First-principles data

Formula	Space group	System	Functional	Remark	Result
Ti2Nb2C3 (titanium niobium carbide)	R-3m, No. 166	-	MACE-MPA-0 (machine-learned potential)	-	softest optical mode frequency at q = 0 (negative if unstable) 81.43 cm⁻¹
Cu-Ag-Sn compound CuAg5Sn2	Pm, No. 6	-0.5% axial strain in the [001] direction	r²SCAN	-	electronic density of states near the Fermi level (within about 0.2 eV) 0.257 states/eV per atom
Y-Pt-Al compound Y2Pt6Al	C2/m, No. 12	under biaxial strain of -0.75% in the (001) plane	PET-OMat-S (machine-learned potential)	-	volume 18.1 Å3/atom
ordered SrSe0.8Te0.2	I4/m, No. 87	-	rVV10	-	volume 32.5 Å3/atom
Au4Ag4Ge	I4/mmm	-	r2SCAN+SOC	doubtful: it includes the strain energy of another functional's geometry	ΔHf 0.02 eV per atom
HfFe6Ge4Si2	P6/mmm, No. 191	-	PET-OMat-S (machine-learned potential)	-	ΔHf -0.33 eV per atom
FeAlGe (iron aluminum germanide)	I4mm, No. 107	-	r²SCAN	-	electronic density of states near the Fermi level (within about 0.2 eV) 0.187 states/eV per atom; mean Fermi speed 5.591 10⁵ m/s; spin polarization near the Fermi level 99.99 %; Hill-averaged shear modulus GH 90.65 GPa; modulus of elasticity (Hill average) 227.2 GPa; elastic modulus C11 222.0 GPa
Co-Ni-Al compound Co4NiAl3	P4mm, No. 99	-	PET-OMat-S (machine-learned potential)	-	volume 12.0 Å3/atom
Na2Pt3O4 (sodium platinum oxide)	Immm, No. 71	-	AM05	-	calculated direct gap Eg,dir 0.349 eV
ordered WSe0.25Te1.75	Pm, No. 6	+2.4% axial strain in the [100] direction	r2SCAN+rVV10	-	largest Te–ligand distance in the first coordination shell 2.763 angstrom; mean transverse strain ε_trans -0.464 %
Pu-Ga compound PuGa	Pm-3m, No. 221	-	GGA-PBEsol	-	net magnetic moment μ 2.76 μ_B/atom
PbCdSnTe3 (lead cadmium tin telluride)	Imm2, No. 44	-	r²SCAN	-	ΔHf -0.38 eV per atom
Al7GaP2As6	Pmm2	-	PET-MAD-S 1.6 (machine-learned potential)	without LO-TO splitting	highest phonon wavenumber at q = 0 (without LO–TO splitting) 435 cm⁻¹
MgBe3SeTe3	R3m	-	HSE	-	calculated energy band gap 2.80 eV
Mn3O (manganese oxide)	P6322, No. 182	constrained to the Mn3N lattice	HSE	-	net magnetic moment μ 2.43 μ_B/atom
C12H12I4CuN2	P-1, No. 2	-	rVV10	-	ΔHf -0.19 eV per atom
Sc-Ni-Ag compound Sc3Ni2Ag	P4/mmm, No. 123	-	LAK	-	electronic density of states near the Fermi level (within about 0.2 eV) 0.650 states/eV per atom
Mg-Hf-Co compound MgHfCo2	Fm-3m, No. 225	-	MS1	-	calculated energy band gap 0.00 eV
W-Ru-Ti compound W3Ru4Ti	I4/mmm, No. 139	-	GGA-PBEsol	-	volume 14.5 Å3/atom
Hf2Ni2AlAs (hafnium nickel aluminum arsenide)	I-42d, No. 122	-1% axial strain in the [001] direction	MACE-MPA-0 (machine-learned potential)	-	total energy per atom referenced to zero strain 0.871 meV atom⁻¹; uniaxial normal stress (compression negative) -1.662 GPa
copper aluminium ditelluride	Pmn21, No. 31	-	GGA-PBEsol	-	volume 27.1 Å3/atom
BaAl2HfO6 (barium aluminum hafnium oxide)	R-3, No. 148	-	LDA (VWN)	-	calculated energy band gap 3.82 eV
NbMoF6 (niobium molybdenum fluoride)	P4/mmm, No. 123	-	r²SCAN	-	unit-cell edge length a 5.829 angstrom; cell length c 4.095 angstrom; ρ_calc 3.614 g/cm3; mean nearest-neighbour distance 2.048 angstrom
Ni7Zn3	C2/m	spins ferromagnetic	r²SCAN	doubtful	ΔHf -0.13 eV per atom